Computed values

Formula, Symmetry, Case, Method, Remark, Formation energy [eV]
ordered MoSe1.5Te0.5, P3m1, "neutral Se antisite on the Mo site (Se_Mo) (next to 6 Se), 24-atom cell, μi = μi(pure element)", PBE+D3(BJ), -, 4.70
SrCu2Ge2, I4/mmm, "neutral Cu vacancy (V_Cu), 25-atom cell, μi = μi(pure element)", DFT (LDA), doubtful: it includes the strain energy of another functional's geometry, 0.94
Ga4TeSe2S, P3m1, "neutral Te vacancy, 32-atom cell, from the pure elements", r²SCAN+D3(BJ), doubtful, 1.99
B6P, R-3m, "neutral B vacancy (next to 5 B and 1 P), 28-atom cell, P-rich", SCAN, doubtful: it includes the strain energy of another functional's geometry, 4.85
gallium antimonide, -, "neutral native Sb interstitial (Sb_i), 32-atom simulation cell, Sb-rich chemical potentials", PBE+D3, doubtful: it includes the strain energy of another functional's geometry, 3.14
rutile osmium dioxide, -, "neutral B interstitial (B_i), 24-atom simulation cell, O-rich chemical potentials", DFT (r2SCAN), -, 0.85
In2Ga2Se3Te, P3m1, "neutral Se vacancy (site 2 of 3), 32-atom cell, from the pure elements", PBE+D3, doubtful: it includes the strain energy of another functional's geometry, 2.93
ordered CsI0.75Br0.25, Im-3m, "neutral I antisite on the Br site (I_Br), 32-atom cell, μi = μi(pure element)", PBE+D3, doubtful: it includes the strain energy of another functional's geometry, 0.20
3R-molybdenum diselenide, -, "neutral Mo vacancy (V_Mo), 36-atom simulation cell, Se-rich chemical potentials", SevenNet-l3i5 (machine-learned potential), doubtful: it includes the strain energy of another functional's geometry, 1.49
rhombohedral BTO, -, "neutral Ti antisite on the Ba site (Ti_Ba), 35-atom cell, μi = μi(pure element)", MACE-MPA-0 (machine-learned potential), -, 2.29
cuprite (copper(I) oxide), -, "neutral O vacancy (V_O), 24-atom simulation cell, O-rich chemical potentials", DFT (PBE), doubtful, 2.07
ordered Si0.5Ge2.5N4, Pm, "neutral Si antisite on the Ge site (Si_Ge) (site 2 of 5), 28-atom cell, μi = μi(pure element)", DFT (PBEsol), -, -2.32
TaMoSe4, Cm, "neutral Mo vacancy (V_Mo), 36-atom cell, μi = μi(pure element)", rVV10, -, 3.52
PbCdTe2, P1, "neutral Cd vacancy (site 3 of 3), 24-atom cell, from the pure elements", DFT (PBE), doubtful: it includes the strain energy of another functional's geometry, 1.28
SrPtSb, P-6m2, "neutral Sb vacancy, under +0.75% of biaxial strain in the (0001) plane (on the ordered crystal's own axes), 24-atom cell, from the pure elements", DFT (PBEsol), -, 3.04
Ge7S2SeTe4, Cm, "neutral Ge vacancy (site 3 of 7), 42-atom cell, from the pure elements", DFT (PBE), -, 0.73